Relaxed structures from a DFT study of an adatom of Au on free-standing monolayer WSe2 (2H) under 2% biaxial compression

They can include metastable forms and reference structures, such as a clean host or a free molecule. Learned potentials proposed many of the starting structures, and made any amorphous part.

A slab (AuSe72W36, net moment 1 μB), relaxed in HSE06:
109
Lattice="19.3288 0 0 -9.6644 16.7392 0 0 0 19" pbc="T T F"
Se -0.003 1.858 6.68
Se 3.222 1.859 6.671
Se 6.443 1.858 6.67
Se 9.664 1.858 6.67
Se 12.885 1.858 6.671
Se 16.109 1.858 6.68
Se -1.611 4.645 6.678
Se 4.832 4.649 6.669
Se 8.054 4.649 6.668
Se 11.275 4.649 6.669
Se 14.497 4.65 6.671
Se 1.61 4.65 6.671
Se -3.221 7.437 6.674
Se -0.001 7.437 6.674
Se 3.22 7.44 6.67
Se 6.442 7.439 6.668
Se 9.665 7.439 6.668
Se 12.886 7.44 6.67
Se -4.832 10.229 6.672
Se -1.611 10.229 6.673
Se 1.61 10.229 6.672
Se 4.831 10.23 6.67
Se 8.053 10.23 6.669
Se 11.276 10.229 6.67
Se -6.445 13.021 6.674
Se -3.222 13.019 6.673
Se 0 13.019 6.673
Se 3.222 13.021 6.674
Se 6.442 13.019 6.671
Se 9.665 13.019 6.671
Se -8.058 15.811 6.678
Se -4.835 15.809 6.674
Se -1.611 15.808 6.672
Se 1.613 15.809 6.674
Se 4.836 15.811 6.678
Se 8.053 15.811 6.68
W 3.22 0.001 8.36
W 6.443 0 8.357
W 9.664 0 8.357
W 12.887 0 8.361
W 16.109 0.001 8.37
W 19.327 0 8.369
W 1.616 2.792 8.354
W 4.833 2.789 8.355
W 8.053 2.789 8.355
W 11.274 2.789 8.356
W 14.492 2.792 8.355
W 17.718 2.787 8.369
W -3.222 5.578 8.361
W 0 5.577 8.36
W 3.222 5.581 8.355
W 6.443 5.579 8.353
W 9.664 5.579 8.354
W 12.885 5.58 8.356
W -4.833 8.369 8.357
W -1.611 8.369 8.359
W 1.611 8.369 8.357
W 4.832 8.369 8.355
W 8.053 8.369 8.354
W 11.275 8.369 8.355
W -6.444 11.159 8.357
W -3.222 11.159 8.358
W 0 11.159 8.358
W 3.221 11.159 8.357
W 6.442 11.158 8.356
W 9.665 11.158 8.356
W -8.056 13.95 8.361
W -4.833 13.949 8.359
W -1.611 13.949 8.358
W 1.61 13.949 8.359
W 4.833 13.949 8.361
W 8.053 13.943 8.355
Se 3.225 1.862 10.043
Se 6.444 1.86 10.041
Se 9.663 1.86 10.042
Se 12.883 1.862 10.044
Se 8.053 4.65 10.039
Se 1.614 4.651 10.043
Se 4.833 4.65 10.04
Se 11.273 4.65 10.04
Se 14.493 4.651 10.044
Se -3.223 7.44 10.044
Se 0.001 7.44 10.044
Se 3.223 7.439 10.041
Se 6.443 7.439 10.039
Se 9.663 7.439 10.039
Se 12.884 7.439 10.042
Se -4.833 10.229 10.043
Se -1.611 10.229 10.044
Se 1.611 10.229 10.043
Se 4.832 10.228 10.042
Se 8.053 10.227 10.04
Se 11.274 10.228 10.042
Se -6.443 13.018 10.044
Se -3.222 13.019 10.044
Se -0.001 13.019 10.044
Se 3.221 13.018 10.044
Se 6.443 13.015 10.044
Se 9.664 13.015 10.043
Se -4.832 15.809 10.044
Se -1.611 15.809 10.043
Se 1.609 15.809 10.044
Se -0.001 1.859 10.053
Se 16.107 1.86 10.054
Se -1.611 4.653 10.05
Se -8.051 15.807 10.05
Se 4.829 15.807 10.051
Se 8.054 15.809 10.053
Au 17.764 0.938 12.332

A slab (AuSe72W36, charge -1), relaxed in HSE06:
109
Lattice="19.3288 0 0 -9.6644 16.7392 0 0 0 19" pbc="T T F"
Se -0.006 1.843 6.649
Se 3.211 1.861 6.626
Se 6.435 1.862 6.623
Se 9.659 1.862 6.621
Se 12.882 1.862 6.623
Se 16.106 1.861 6.627
Se -1.613 4.646 6.634
Se 1.601 4.646 6.634
Se 4.823 4.654 6.624
Se 8.047 4.654 6.62
Se 11.271 4.654 6.621
Se 14.494 4.654 6.625
Se -3.226 7.444 6.63
Se -0.006 7.442 6.632
Se 3.214 7.444 6.63
Se 6.435 7.446 6.624
Se 9.659 7.446 6.623
Se 12.882 7.446 6.625
Se -4.843 10.24 6.634
Se -1.618 10.234 6.632
Se 1.606 10.234 6.632
Se 4.831 10.24 6.634
Se 8.048 10.238 6.626
Se 11.27 10.238 6.626
Se -6.466 13.033 6.649
Se -3.235 13.023 6.634
Se -0.006 13.021 6.63
Se 3.224 13.024 6.634
Se 6.454 13.033 6.649
Se 9.658 13.042 6.646
Se -8.076 15.803 6.646
Se -4.842 15.81 6.626
Se -1.618 15.81 6.625
Se 1.606 15.81 6.625
Se 4.83 15.81 6.627
Se 8.064 15.804 6.646
W 3.212 0.001 8.303
W 6.437 0.003 8.308
W 9.658 0.003 8.308
W 12.88 0.003 8.309
W 16.105 0.001 8.304
W 1.608 2.788 8.321
W 4.826 2.794 8.308
W 8.048 2.794 8.305
W 11.269 2.794 8.305
W 14.491 2.794 8.309
W 17.709 2.788 8.321
W -0.006 5.582 8.318
W 3.215 5.582 8.313
W 6.437 5.583 8.307
W 9.658 5.583 8.305
W 12.88 5.583 8.308
W 16.102 5.582 8.313
W -1.616 8.373 8.317
W 1.604 8.373 8.316
W 4.827 8.374 8.313
W 8.047 8.373 8.308
W 11.27 8.373 8.308
W 14.49 8.374 8.313
W -3.228 11.163 8.318
W -0.006 11.163 8.317
W 3.216 11.163 8.318
W 6.443 11.163 8.321
W 9.659 11.167 8.303
W 12.874 11.163 8.321
W -4.842 13.958 8.321
W -1.618 13.953 8.313
W 1.606 13.953 8.313
W 4.83 13.958 8.321
W 8.062 13.961 8.355
W 11.255 13.961 8.355
W 9.659 16.727 8.355
Se -0.006 1.867 10.02
Se 3.221 1.857 9.999
Se 6.438 1.864 9.99
Se 9.658 1.865 9.991
Se 12.879 1.864 9.991
Se 16.096 1.857 10
Se -1.618 4.651 10.001
Se 1.607 4.651 10.001
Se 4.828 4.651 9.995
Se 8.049 4.653 9.991
Se 11.268 4.653 9.991
Se 14.489 4.651 9.995
Se -3.229 7.442 9.999
Se -0.006 7.443 10.002
Se 3.217 7.442 9.998
Se 6.439 7.443 9.995
Se 9.658 7.442 9.99
Se 12.877 7.443 9.995
Se -4.841 10.233 10.001
Se -1.617 10.233 10.002
Se 1.605 10.233 10.002
Se 4.829 10.233 10.001
Se 8.056 10.232 9.999
Se 11.26 10.231 9.999
Se -6.446 13.021 10.02
Se -3.229 13.026 10.001
Se -0.006 13.025 9.999
Se 3.217 13.026 10.001
Se 6.434 13.021 10.02
Se -4.841 15.821 9.999
Se -1.618 15.815 9.995
Se 1.605 15.815 9.995
Se 4.829 15.821 10
Se 9.658 13.025 10.052
Se -8.061 15.812 10.052
Se 8.049 15.812 10.053
Au 9.666 14.879 12.38

A slab (AuSe72W36, charge +1), relaxed in rev-vdW-DF2:
109
Lattice="19.4298 0 0 -9.7149 16.8267 0 0 0 19" pbc="T T F"
Se 0.003 1.871 6.798
Se 3.244 1.87 6.781
Se 6.479 1.869 6.78
Se 9.714 1.869 6.781
Se 12.949 1.87 6.782
Se 16.19 1.871 6.798
Se -1.619 4.671 6.792
Se 1.622 4.677 6.781
Se 4.859 4.674 6.779
Se 8.096 4.674 6.777
Se 11.333 4.674 6.78
Se 14.569 4.677 6.781
Se -3.239 7.475 6.788
Se -0.001 7.476 6.788
Se 3.238 7.48 6.78
Se 6.476 7.478 6.776
Se 9.715 7.478 6.777
Se 12.952 7.48 6.78
Se -4.857 10.282 6.784
Se -1.619 10.283 6.784
Se 1.619 10.284 6.784
Se 4.856 10.282 6.78
Se 8.096 10.282 6.779
Se 11.335 10.281 6.78
Se -6.478 13.088 6.788
Se -3.237 13.087 6.784
Se 0 13.088 6.784
Se 3.242 13.09 6.789
Se 6.476 13.083 6.782
Se 9.717 13.082 6.781
Se -8.097 15.892 6.792
Se -4.859 15.893 6.788
Se -1.618 15.891 6.785
Se 1.623 15.893 6.789
Se 4.861 15.894 6.793
Se 8.097 15.888 6.799
W 0.003 -0.001 8.505
W 3.235 0.002 8.497
W 6.478 0.002 8.491
W 9.714 0.002 8.491
W 12.959 0.002 8.498
W 16.192 0 8.505
W -1.618 2.805 8.505
W 1.642 2.817 8.488
W 4.862 2.805 8.488
W 8.096 2.806 8.487
W 11.33 2.805 8.489
W 14.55 2.817 8.489
W -0.001 5.603 8.497
W 3.241 5.612 8.488
W 6.478 5.61 8.484
W 9.713 5.609 8.485
W 12.95 5.612 8.489
W 16.192 5.603 8.498
W -1.619 8.414 8.491
W 1.621 8.413 8.49
W 4.859 8.412 8.486
W 8.095 8.411 8.484
W 11.332 8.412 8.487
W 14.569 8.412 8.491
W -3.239 11.217 8.491
W 0 11.217 8.491
W 3.24 11.216 8.491
W 6.475 11.214 8.488
W 9.717 11.213 8.489
W 12.951 11.215 8.491
W -4.856 14.021 8.492
W -1.619 14.022 8.492
W 1.619 14.022 8.492
W 4.863 14.026 8.498
W 8.097 13.995 8.489
W 11.33 14.024 8.498
Se 0.007 1.873 10.196
Se 3.252 1.873 10.2
Se 6.481 1.872 10.196
Se 9.711 1.872 10.197
Se 12.941 1.873 10.201
Se 16.186 1.873 10.196
Se -1.619 4.683 10.209
Se 1.629 4.684 10.2
Se 4.863 4.677 10.192
Se 8.095 4.676 10.193
Se 11.328 4.677 10.194
Se 14.563 4.683 10.201
Se -3.241 7.481 10.198
Se 0.002 7.482 10.198
Se 3.242 7.481 10.195
Se 6.478 7.477 10.192
Se 9.713 7.477 10.193
Se 12.949 7.481 10.196
Se -4.858 10.282 10.198
Se -1.619 10.284 10.199
Se 1.619 10.283 10.197
Se 4.857 10.278 10.196
Se 8.095 10.276 10.193
Se 11.334 10.277 10.196
Se -6.474 13.083 10.198
Se -3.237 13.086 10.199
Se -0.001 13.087 10.199
Se 3.237 13.084 10.198
Se 6.474 13.074 10.201
Se 9.719 13.073 10.201
Se -8.086 15.886 10.209
Se -4.853 15.892 10.198
Se -1.619 15.892 10.198
Se 1.616 15.892 10.199
Se 4.851 15.888 10.209
Se 8.097 15.885 10.195
Au 17.808 0.917 12.224

A slab (AuSe72W36, net moment 1 μB), relaxed in rev-vdW-DF2:
109
Lattice="19.4298 0 0 -9.7149 16.8267 0 0 0 19" pbc="T T F"
Se -0.006 1.868 6.701
Se 3.232 1.876 6.691
Se 6.471 1.873 6.69
Se 9.709 1.873 6.689
Se 12.948 1.873 6.69
Se 16.186 1.876 6.69
Se -1.623 4.676 6.697
Se 1.612 4.676 6.697
Se 4.851 4.68 6.691
Se 8.089 4.678 6.689
Se 11.329 4.678 6.689
Se 14.568 4.679 6.691
Se -3.243 7.483 6.695
Se -0.006 7.482 6.696
Se 3.232 7.483 6.695
Se 6.469 7.483 6.691
Se 9.709 7.483 6.69
Se 12.949 7.483 6.691
Se -4.864 10.289 6.697
Se -1.625 10.287 6.696
Se 1.614 10.287 6.696
Se 4.853 10.289 6.697
Se 8.087 10.286 6.69
Se 11.331 10.286 6.69
Se -6.487 13.094 6.701
Se -3.247 13.091 6.697
Se -0.006 13.09 6.695
Se 3.235 13.091 6.697
Se 6.476 13.094 6.701
Se 9.709 13.095 6.701
Se -8.104 15.894 6.701
Se -4.861 15.894 6.691
Se -1.624 15.894 6.691
Se 1.613 15.894 6.691
Se 4.85 15.894 6.69
Se 8.093 15.894 6.701
W 3.241 0.009 8.392
W 6.473 0.004 8.397
W 9.709 0.004 8.397
W 12.946 0.004 8.397
W 16.177 0.009 8.392
W 19.424 0 8.414
W 1.613 2.805 8.404
W 4.853 2.81 8.397
W 8.091 2.809 8.395
W 11.328 2.809 8.395
W 14.566 2.81 8.397
W 17.805 2.805 8.404
W -0.006 5.613 8.403
W 3.233 5.613 8.4
W 6.471 5.613 8.397
W 9.709 5.612 8.395
W 12.947 5.613 8.397
W 16.185 5.613 8.4
W -1.625 8.417 8.402
W 1.613 8.417 8.402
W 4.852 8.417 8.4
W 8.089 8.415 8.397
W 11.329 8.416 8.397
W 14.566 8.417 8.4
W -3.244 11.222 8.403
W -0.006 11.222 8.402
W 3.233 11.222 8.403
W 6.474 11.223 8.404
W 9.709 11.212 8.392
W 12.945 11.223 8.404
W -4.866 14.028 8.404
W -1.625 14.027 8.4
W 1.613 14.027 8.4
W 4.855 14.028 8.404
W 8.093 14.028 8.414
W 11.325 14.028 8.414
Se -0.006 1.876 10.116
Se 3.237 1.874 10.105
Se 6.473 1.875 10.101
Se 9.709 1.875 10.102
Se 12.946 1.875 10.101
Se 16.181 1.874 10.105
Se -1.626 4.678 10.107
Se 1.615 4.678 10.107
Se 4.854 4.678 10.104
Se 8.091 4.677 10.102
Se 11.327 4.677 10.102
Se 14.565 4.678 10.104
Se -3.245 7.482 10.107
Se -0.006 7.482 10.109
Se 3.234 7.482 10.107
Se 6.472 7.481 10.105
Se 9.709 7.48 10.102
Se 12.947 7.481 10.104
Se -4.864 10.286 10.107
Se -1.625 10.287 10.109
Se 1.613 10.287 10.109
Se 4.853 10.286 10.107
Se 8.092 10.283 10.105
Se 11.327 10.282 10.105
Se -6.481 13.09 10.116
Se -3.244 13.093 10.107
Se -0.006 13.092 10.107
Se 3.232 13.093 10.107
Se 6.469 13.09 10.116
Se 9.709 13.089 10.116
Se -8.099 15.897 10.116
Se -4.86 15.899 10.105
Se -1.624 15.897 10.104
Se 1.612 15.897 10.105
Se 4.849 15.899 10.105
Se 8.087 15.897 10.116
Au 9.719 14.942 12.311

A slab (AuSe72W36, charge -1), relaxed in rev-vdW-DF2:
109
Lattice="19.4298 0 0 -9.7149 16.8267 0 0 0 19" pbc="T T F"
Se -0.014 1.862 6.645
Se 3.236 1.866 6.629
Se 6.476 1.866 6.629
Se 9.715 1.866 6.629
Se 12.956 1.866 6.628
Se 16.206 1.862 6.645
Se 1.615 4.674 6.629
Se 4.855 4.673 6.627
Se 8.096 4.672 6.625
Se 11.336 4.673 6.627
Se 14.577 4.674 6.629
Se -3.234 7.473 6.639
Se -0.004 7.472 6.639
Se 3.235 7.48 6.629
Se 6.475 7.479 6.625
Se 9.716 7.479 6.625
Se 12.957 7.48 6.629
Se -4.855 10.284 6.636
Se -1.619 10.282 6.638
Se 1.617 10.284 6.636
Se 4.854 10.285 6.629
Se 8.096 10.285 6.627
Se 11.338 10.285 6.629
Se -6.48 13.094 6.638
Se -3.239 13.088 6.638
Se 0.001 13.088 6.638
Se 3.242 13.094 6.638
Se 6.475 13.091 6.628
Se 9.717 13.091 6.628
Se -4.865 15.892 6.638
Se -1.619 15.889 6.636
Se 1.627 15.891 6.638
Se 8.096 15.909 6.645
Se -1.619 4.656 6.651
Se -8.112 15.901 6.65
Se 4.874 15.901 6.65
W 3.235 0.005 8.345
W 6.476 -0.001 8.339
W 9.716 -0.001 8.339
W 12.957 0.005 8.344
W 1.617 2.803 8.324
W 4.858 2.803 8.333
W 8.096 2.804 8.333
W 11.334 2.803 8.332
W 14.575 2.803 8.324
W 0.002 5.603 8.346
W 3.237 5.61 8.333
W 6.477 5.609 8.33
W 9.715 5.609 8.33
W 12.954 5.61 8.332
W 16.189 5.603 8.345
W -4.856 8.413 8.339
W -1.619 8.413 8.345
W 1.618 8.413 8.339
W 4.857 8.414 8.333
W 8.096 8.413 8.329
W 11.335 8.414 8.333
W -6.477 11.219 8.339
W -3.237 11.218 8.343
W 0 11.218 8.343
W 3.238 11.219 8.339
W 6.475 11.218 8.332
W 9.717 11.218 8.332
W -4.857 14.022 8.344
W -1.619 14.021 8.343
W 1.619 14.022 8.344
W 4.864 14.023 8.344
W 8.096 14.024 8.324
W 11.328 14.023 8.344
W 16.205 0.009 8.375
W 19.417 0.009 8.375
W 17.811 2.788 8.375
Se 3.234 1.877 10.043
Se 6.476 1.872 10.041
Se 9.716 1.872 10.041
Se 12.958 1.878 10.043
Se 1.624 4.666 10.044
Se 4.858 4.674 10.035
Se 8.096 4.676 10.037
Se 11.334 4.674 10.035
Se 14.568 4.666 10.043
Se -3.24 7.475 10.047
Se 0.002 7.475 10.048
Se 3.24 7.476 10.041
Se 6.478 7.478 10.036
Se 9.714 7.478 10.036
Se 12.952 7.476 10.041
Se -4.86 10.282 10.045
Se 1.622 10.282 10.045
Se 4.86 10.283 10.04
Se 8.096 10.283 10.034
Se 11.331 10.283 10.04
Se -6.481 13.088 10.047
Se 0.001 13.088 10.05
Se 3.243 13.088 10.047
Se 6.486 13.087 10.043
Se 9.706 13.087 10.043
Se -4.86 15.895 10.047
Se -1.619 15.894 10.045
Se 1.622 15.895 10.047
Se 0.001 1.87 10.093
Se 16.191 1.87 10.092
Se -1.619 4.674 10.065
Se -1.619 10.283 10.05
Se -3.239 13.088 10.05
Se -8.095 15.892 10.064
Se 4.857 15.892 10.064
Se 8.096 15.891 10.091
Au 17.803 0.932 12.375
